First-principles data

[r²SCAN] NaBa₂Ag₂ in P4/mbm: position of the lowest plasmon resonance = 4.24 eV, energy width of the transparent range above the plasmon = 0.00 eV